DFT results

EuMnO2 in R-3m, #166, +2% biaxial strain in the (0001) plane | r2SCAN (remark: not the ground state) | net spin moment: 2.9 μ_B/atom
VWO5 in Amm2, #38 | PBEsol | average DOS within approximately ±0.2 eV of the Fermi level: 0.388 states/eV per atom | spin polarization near the Fermi level: 66.07 % | max. atomic spin moment ms: 0.523 Bohr magnetons
WNbS2Se2 in P3m1, #156, +3% biaxial strain in the (0001) plane, other dimensions held | optB88-vdW | average DOS within approximately ±0.2 eV of the Fermi level: 0.511 states/eV per atom
beta-NaFeO2-type magnesium silicon nitride, -0.8% biaxial strain in the (001) plane | mBJ | hole effective mass (harmonic mean over directions): 1.721 m_e